RuIrO4 in I41md by MS-PBEl -> average volume per atom 10.7 A^3/atom